Simulation summary

Compound, System, Functional, Remark, Bond dissociation energy (BDE) at 0 K [eV]
the gas-phase dissociation TaF4(OH) → TaF3(OH) + F, -, PBE0-D3(BJ)//ωB97X-D3(BJ), not checked against measurements, 5.90
gas-phase dissociation GaMe2Cl → GaMeCl + CH3, -, PBE0-D3(BJ)//ωB97X-D3(BJ), not checked against measurements, 3.09
BFBr → BBr + F (gas phase), -, B2GP-PLYP-D3(BJ)//ωB97X-D3(BJ), not checked against measurements, 5.57
gas-phase dissociation AlMe3(C2H4) → AlMe3 + C2H4, -, B2GP-PLYP-D3(BJ)//ωB97X-D3(BJ), not checked against measurements, 0.28
gas-phase dissociation HfCl3(OiPr) → HfCl3 + OiPr, -, r2SCAN-D4//ωB97X-D3(BJ), not checked against measurements, 5.30
the gas-phase dissociation SnH2(tBu) → SnH(tBu) + H, -, ωB97M-V//ωB97X-D3(BJ), not checked against measurements, 2.06
cleavage of the WCl2–NH2 bond in gas-phase WCl2(NH2), -, B2GP-PLYP-D3(BJ)//ωB97X-D3(BJ), not checked against measurements; a ground state's spin is unsure, 4.34
gas-phase dissociation SiH3(SMe) → SiH3 + SMe, -, ωB97M-V//ωB97X-D3(BJ), not checked against measurements, 3.61
the gas-phase dissociation MoOCl(NMe2) → MoO(NMe2) + Cl, -, PBE0-D3(BJ)//ωB97X-D3(BJ), not checked against measurements; a ground state's spin is unsure, 4.42
gas-phase dissociation InMeBr → InMe + Br, -, r2SCAN-D4//ωB97X-D3(BJ), not checked against measurements, 2.51
the gas-phase dissociation GaCl3(thf) → GaCl3 + THF, thf: tetrahydrofuran, r2SCAN-D4//ωB97X-D3(BJ), not checked against measurements, 1.22
gas-phase dissociation GaH2(SiMe3) → GaH(SiMe3) + H, -, B2GP-PLYP-D3(BJ)//ωB97X-D3(BJ), not checked against measurements, 3.22
SbCl5 → SbCl4 + Cl (gas phase), -, PBE0-D3(BJ)//ωB97X-D3(BJ), not checked against measurements, 2.32
the gas-phase dissociation Pd(acac) → Pd + acac, acac: acetylacetonato, PBE0-D3(BJ)//ωB97X-D3(BJ), not checked against measurements, 2.63
cleavage of the TeO–OH bond in gas-phase TeO(OH), -, r2SCAN-D4//ωB97X-D3(BJ), not checked against measurements, 2.67
OsF6 → OsF5 + F (gas phase), -, B2GP-PLYP-D3(BJ)//ωB97X-D3(BJ), not checked against measurements, 3.43
H2O → OH + H (gas phase), -, r2SCAN-D4//ωB97X-D3(BJ), not checked against measurements, 4.87
IrO2Cl2 → IrO2Cl + Cl (gas phase), -, r2SCAN-D4//ωB97X-D3(BJ), not checked against measurements, 1.70
gas-phase dissociation RuCpEt(CO)2 → RuCpEt(CO) + CO, -, ωB97M-V//ωB97X-D3(BJ), not checked against measurements, 1.37
gas-phase dissociation ZnH(SMe) → ZnH + SMe, -, ωB97M-V//ωB97X-D3(BJ), not checked against measurements, 3.35
cleavage of the W(CO)4(OH2)–CO bond in gas-phase W(CO)5(OH2), -, PBE0-D3(BJ)//ωB97X-D3(BJ), not checked against measurements, 1.78
gas-phase dissociation SnMe2F2 → SnMe2F + F, -, ωB97M-V//ωB97X-D3(BJ), not checked against measurements, 5.19
gas-phase dissociation BCl(OtBu) → BCl + OtBu, -, B2GP-PLYP-D3(BJ)//ωB97X-D3(BJ), not checked against measurements, 4.37
cleavage of the MnH(CO)4–CO bond in gas-phase MnH(CO)5, -, r2SCAN-D4//ωB97X-D3(BJ), not checked against measurements, 2.08
the gas-phase dissociation InH3(SMe2) → InH3 + Me2S, -, B2GP-PLYP-D3(BJ)//ωB97X-D3(BJ), not checked against measurements, 0.70
gas-phase dissociation SiH2MeCl → SiH2Me + Cl, -, B2GP-PLYP-D3(BJ)//ωB97X-D3(BJ), not checked against measurements, 4.74
gas-phase dissociation ZrCpMe → ZrMe + Cp, -, B2GP-PLYP-D3(BJ)//ωB97X-D3(BJ), not checked against measurements; a ground state's spin is unsure; spin-contaminated, 4.75
gas-phase dissociation SiMeF → SiF + CH3, -, ωB97M-V//ωB97X-D3(BJ), not checked against measurements, 3.28
gas-phase dissociation RhCp(cod) → Rh(cod) + Cp, "cod: 1,5-cyclooctadiene", ωB97M-V//ωB97X-D3(BJ), not checked against measurements, 3.93
the gas-phase dissociation SiMe2F(NHSiMe3) → SiMe2(NHSiMe3) + F, -, B2GP-PLYP-D3(BJ)//ωB97X-D3(BJ), not checked against measurements, 6.88
cleavage of the CN–CH2 bond in gas-phase CH2CN, parent molecule: cyanomethyl radical, ωB97M-V//ωB97X-D3(BJ), "not checked against measurements; unsure, as CCSD(T) disagrees", 6.17
cleavage of the SiF3–NH2 bond in gas-phase SiF3(NH2), -, PBE0-D3(BJ)//ωB97X-D3(BJ), not checked against measurements, 4.90